HISS predicts that the H(i) defect in c-silicon (net magnetization 1 μB (q = 0), 0 μB (q = -1), metastable geometry for q = 0) (remark: one charge is never the lowest (negative U); other motions may carry the capture; such barriers missed their lab check, and real ones can be far lower) has a Marcus capture barrier (hole capture at charge -1) of 0.40 eV. DFT-r2SCAN predicts that the S(O) defect in m-hafnium oxide (on O bonded to 3 Hf at 2.08 Å on average, magnetization 0 μB per cell at charge +6 and 1 μB per cell at charge +5, not the lowest-energy form at charge +6) (remark: it has rearranged away from the named sites; the same atoms are lower as another defect; one charge is never the lowest (negative U); an unsure charge correction; one vibration describes it poorly; the host also self-traps holes; from an extrapolated curve; such barriers missed their lab check, and real ones can be far lower) has a Marcus capture barrier (hole capture at charge +5) of 0.51 eV. DFT-r2SCAN gives the Ru(Ga) defect in wurtzite gallium nitride (net magnetization 3 μB (q = 0), 4 μB (q = -1), metastable geometry for q = 0) (remark: a lower electronic state was found; the spin is unsure; the carrier changes its orbital on the way; such barriers missed their lab check, and real ones can be far lower) a Marcus capture barrier (electron capture at charge 0) of 0.06 eV and a Marcus capture barrier (hole capture at charge -1) of 0.76 eV. DFT-HSE06 gives the Mg(Si) defect in quartz (silica) (P3221) (M_tot = 1 μ_B at q = -1, M_tot = 0 μ_B at q = -2) (remark: other motions may carry the capture; the carrier moves to other atoms on the way, and a lower barrier may exist; such barriers missed their lab check, and real ones can be far lower) a Marcus capture barrier (hole capture at charge -2) of 0.85 eV. HISS gives a vacancy of C in 4H-SiC (P63mc) (on the quasi-cubic site of C, net spin 0 μB at charge 0 and 1 μB at charge -1) (remark: one charge is never the lowest (negative U); the carrier changes its orbital on the way; such barriers missed their lab check, and real ones can be far lower) a Marcus capture barrier (electron capture at charge 0) of 0.01 eV and a Marcus capture barrier (hole capture at charge -1) of 2.23 eV. DFT-HSE06 predicts that the Re(Si) defect in β-silicon nitride (net magnetization 0 μB (q = -1), 1 μB (q = -2), metastable geometry for q = -2) (remark: one charge is never the lowest (negative U); the carrier changes its orbital on the way; such barriers missed their lab check, and real ones can be far lower) has a Marcus capture barrier (electron capture at charge -1) of 0.00 eV.